Computed values

the gas-phase dissociation RhCl3 → RhCl2 + Cl was studied in r2SCAN-D4//ωB97X-D3(BJ) (remark: not checked against measurements; a ground state's spin is unsure), where its bond dissociation energy at 0 K equals 2.32 eV. the splitting of a free MoO3 molecule into neutral MoO2 and O fragments was studied in r2SCAN-D4//ωB97X-D3(BJ) (remark: not checked against measurements), where its bond dissociation energy at 0 K equals 6.08 eV. Within B2GP-PLYP-D3(BJ)//ωB97X-D3(BJ), the splitting of a free GaHBr molecule into neutral GaH and Br fragments (remark: not checked against measurements) is found to have a bond dissociation energy at 0 K of 2.40 eV. Within ωB97M-V//ωB97X-D3(BJ), the gas-phase dissociation SnCl4(OMe2) → SnCl4 + Me2O (remark: not checked against measurements) is found to have a bond dissociation energy at 0 K of 0.40 eV. Within r2SCAN-D4//ωB97X-D3(BJ), the gas-phase dissociation PPhCl2 → PPhCl + Cl (remark: not checked against measurements) is found to have a bond dissociation energy at 0 K of 3.19 eV. the gas-phase dissociation Ga(vinyl)2 → Ga(vinyl) + C2H3 was studied in B2GP-PLYP-D3(BJ)//ωB97X-D3(BJ) (remark: not checked against measurements), where its bond dissociation energy at 0 K equals 1.79 eV. the splitting of a free RhI2 molecule into neutral RhI and I fragments was studied in r2SCAN-D4//ωB97X-D3(BJ) (remark: not checked against measurements; a ground state's spin is unsure), where its bond dissociation energy at 0 K equals 2.38 eV. the gas-phase dissociation PH(iPr) → P(iPr) + H was studied in r2SCAN-D4//ωB97X-D3(BJ) (remark: not checked against measurements), where its bond dissociation energy at 0 K equals 3.18 eV. Within CCSD(T)//ωB97X-D3(BJ), the gas-phase dissociation Sn(OH)3 → Sn(OH)2 + OH (remark: not checked against measurements) is found to have a bond dissociation energy at 0 K of 1.77 eV. Within B2GP-PLYP-D3(BJ)//ωB97X-D3(BJ), the gas-phase dissociation Mo(MeCp)(CO)2(NO) → Mo(MeCp)(CO)2 + NO (remark: not checked against measurements) is found to have a bond dissociation energy at 0 K of 4.01 eV. the splitting of a free PF2Cl molecule into neutral PFCl and F fragments was studied in PBE0-D3(BJ)//ωB97X-D3(BJ) (remark: not checked against measurements), where its bond dissociation energy at 0 K equals 5.12 eV. Within PBE0-D3(BJ)//ωB97X-D3(BJ), the gas-phase dissociation SiF3(dmae) → SiF2(dmae) + F (dmae: 2-dimethylaminoethoxo) (remark: not checked against measurements) is found to have a bond dissociation energy at 0 K of 6.56 eV. the splitting of a free TiF4(CO) molecule into neutral TiF3(CO) and F fragments was studied in ωB97M-V//ωB97X-D3(BJ) (remark: not checked against measurements), where its bond dissociation energy at 0 K equals 5.41 eV. the gas-phase dissociation nBuSH → CH2CH2SH + C2H5 (parent molecule: 1-butanethiol) was studied in B2GP-PLYP-D3(BJ)//ωB97X-D3(BJ) (remark: not checked against measurements), where its bond dissociation energy at 0 K equals 3.58 eV. Within ωB97M-V//ωB97X-D3(BJ), the splitting of a free CrO2H2 molecule into neutral Cr(O)H2 and O fragments (remark: not checked against measurements; unsure, as CCSD(T) disagrees; the double hybrid and the other functionals disagree) is found to have a bond dissociation energy at 0 K of 4.43 eV. Within ωB97M-V//ωB97X-D3(BJ), the gas-phase dissociation GeHFCl2 → GeHFCl + Cl (remark: not checked against measurements) is found to have a bond dissociation energy at 0 K of 4.02 eV. the splitting of a free AlH(AsH3) molecule into neutral Al(AsH3) and H fragments was studied in CCSD(T)//ωB97X-D3(BJ) (remark: not checked against measurements; the neutral has a lower form), where its bond dissociation energy at 0 K equals 3.03 eV. Within B2GP-PLYP-D3(BJ)//ωB97X-D3(BJ), the gas-phase dissociation YCl2(NEtMe) → YCl(NEtMe) + Cl (remark: not checked against measurements) is found to have a bond dissociation energy at 0 K of 5.36 eV. Within CCSD(T)//ωB97X-D3(BJ), the splitting of a free TeHCl molecule into neutral TeH and Cl fragments (remark: not checked against measurements) is found to have a bond dissociation energy at 0 K of 2.44 eV. Within B2GP-PLYP-D3(BJ)//ωB97X-D3(BJ), vapor-phase Si(SiH3)Cl splitting into neutral SiCl and SiH3 fragments (remark: not checked against measurements) is found to have a bond dissociation energy at 0 K of 2.38 eV. Within B2GP-PLYP-D3(BJ)//ωB97X-D3(BJ), the gas-phase dissociation SiEt(OMe)2 → SiEt(OMe) + OCH3 (remark: not checked against measurements) is found to have a bond dissociation energy at 0 K of 3.40 eV. Within B2GP-PLYP-D3(BJ)//ωB97X-D3(BJ), the gas-phase dissociation BH(NMe2) → B(NMe2) + H (remark: not checked against measurements) is found to have a bond dissociation energy at 0 K of 3.01 eV. the reaction CH2=CF(g) → C2HF(g) + H(g) (parent molecule: 1-fluorovinyl radical) was studied in r2SCAN-D4//ωB97X-D3(BJ) (remark: not checked against measurements), where its bond dissociation energy at 0 K equals 2.46 eV. the gas-phase dissociation Ni(CO)2(NCMe) → Ni(CO)(NCMe) + CO (NCMe: acetonitrile) was studied in PBE0-D3(BJ)//ωB97X-D3(BJ) (remark: not checked against measurements), where its bond dissociation energy at 0 K equals 1.26 eV. Within B2GP-PLYP-D3(BJ)//ωB97X-D3(BJ), the splitting of a free RhH(CO)2 molecule into neutral Rh(CO)2 and H fragments (remark: not checked against measurements) is found to have a bond dissociation energy at 0 K of 2.83 eV. the gas-phase dissociation Zr(NEt2) → Zr + NEt2 was studied in r2SCAN-D4//ωB97X-D3(BJ) (remark: not checked against measurements; a ground state's spin is unsure; an atom's spin-orbit lowering may be too small), where its bond dissociation energy at 0 K equals 3.36 eV. vapor-phase H2NCH2CH2NH2 splitting into neutral NH2CH2CH2 and NH2 fragments (parent molecule: ethylenediamine) was studied in ωB97M-V//ωB97X-D3(BJ) (remark: not checked against measurements), where its bond dissociation energy at 0 K equals 3.67 eV. Within B2GP-PLYP-D3(BJ)//ωB97X-D3(BJ), the splitting of a free BBr3 molecule into neutral BBr2 and Br fragments (remark: not checked against measurements) is found to have a bond dissociation energy at 0 K of 4.19 eV. the gas-phase dissociation SiF(OMe) → SiF + OCH3 was studied in PBE0-D3(BJ)//ωB97X-D3(BJ) (remark: not checked against measurements), where its bond dissociation energy at 0 K equals 4.73 eV. Within B2GP-PLYP-D3(BJ)//ωB97X-D3(BJ), the gas-phase dissociation SiFCl2I → SiFClI + Cl (remark: not checked against measurements) is found to have a bond dissociation energy at 0 K of 4.58 eV. Within CCSD(T)//ωB97X-D3(BJ), the gas-phase dissociation SnMe3 → SnMe2 + CH3 (remark: not checked against measurements) is found to have a bond dissociation energy at 0 K of 1.64 eV. the splitting of a free InCl2(NH2) molecule into neutral InCl(NH2) and Cl fragments was studied in B2GP-PLYP-D3(BJ)//ωB97X-D3(BJ) (remark: not checked against measurements), where its bond dissociation energy at 0 K equals 3.79 eV.